{"compound": "cubic Si₄GeC₃", "space_group": "P-43m", "method": "GGA-PBEsol", "remark": "doubtful", "density of states within about 0.4 eV of the Fermi level [states/eV per atom]": 0.127}
{"compound": "Mo18B11P", "space_group": "Amm2", "method": "GGA-PBE", "density of states within about 0.4 eV of the Fermi level [states/eV per atom]": 0.572}
{"compound": "orthorhombic Hf₂ZrTiN₄", "space_group": "Pmm2", "system": "neutral nitrogen-site vacancy (site 1 of 4), supercell size: 32 atoms", "method": "GGA-PBE", "density of states within about 0.4 eV of the Fermi level [states/eV per atom]": 0.379}
{"compound": "hexagonal MgTiB₄", "space_group": "P6/mmm", "system": "carbon dopant on a boron site, 2.78% C-doped", "method": "GGA-PBE", "density of states within about 0.4 eV of the Fermi level [states/eV per atom]": 0.172}
{"compound": "hexagonal ordered Si₀.₅Ge₀.₂₅Sn₀.₂₅", "space_group": "P-6m2", "system": "bismuth dopant on a tin site, substituted fraction x = 1/8", "method": "DFT-LDA", "density of states within about 0.4 eV of the Fermi level [states/eV per atom]": 0.167}
{"compound": "Al", "system": "mercury at a substitutional site, substituted fraction x = 1/27", "method": "DFT-LDA", "density of states within about 0.4 eV of the Fermi level [states/eV per atom]": 0.388}
{"compound": "tetragonal TiTaAl₆", "space_group": "P4/mmm", "system": "lead dopant on an aluminum site (next to 8 Al and 4 Ta), substituted fraction x = 1/24", "method": "vdW-DF-cx", "density of states within about 0.4 eV of the Fermi level [states/eV per atom]": 0.306}
{"compound": "trigonal ZrWS₃Se", "space_group": "P3m1", "system": "rhenium dopant on a tungsten site, substituted fraction x = 1/4", "method": "rev-vdW-DF2", "remark": "doubtful: the average over energy may be far from the value at the Fermi level itself, and can even change the other way", "density of states within about 0.4 eV of the Fermi level [states/eV per atom]": 0.301}
{"compound": "hexagonal ThRhGa", "space_group": "P-62m", "method": "r²SCAN+rVV10", "density of states within about 0.4 eV of the Fermi level [states/eV per atom]": 0.607}
{"compound": "hexagonal SbVSe₄", "space_group": "P-6m2", "system": "titanium dopant on a vanadium site, substituted fraction x = 1/4", "method": "PBE+D3(BJ)", "density of states within about 0.4 eV of the Fermi level [states/eV per atom]": 0.519, "spin polarisation near the Fermi level [%]": 9.00, "net spin moment of the cell [μB]": 3.386, "largest spin moment on one atom [μB]": 1.026}
{"compound": "trigonal HfZrVN₃", "space_group": "P3m1", "system": "fluorine dopant on a nitrogen site (next to 3 V and 3 Zr), 16.7% F-doped", "method": "GGA-PBE", "remark": "doubtful", "density of states within about 0.4 eV of the Fermi level [states/eV per atom]": 0.539, "net spin moment of the cell [μB]": 2.92, "largest spin moment on one atom [μB]": 1.383}
{"compound": "delafossite PtCoO₂", "method": "DFT-LDA", "density of states within about 0.4 eV of the Fermi level [states/eV per atom]": 0.309}